Within HSE06+D3(BJ), the point defect P_S (1-fold site) in BiOS2Sb in P4/nmm, tetragonal (with 5% phosphorus) is found to have a computed occupied-unoccupied gap of 0.000 eV.

Ag3Co3CuIr in P-4m2, tetragonal was studied in PBEsol+DMFT, where its largest screened d-shell local moment in the paramagnetic phase equals 1.731 Bohr magnetons and its largest instantaneous d-shell magnetic moment equals 1.909 Bohr magnetons.

Rb substituting for K in a sheet of KOsOCl4 (1 in 4) was studied in GGA-PBEsol, where its vacuum work function equals 6.62 eV.

Within HSE12s, the (110) surface of BeZnS2 in Pmn21 (9.7 Å film) is found to have a computed band-gap energy of 3.01 eV.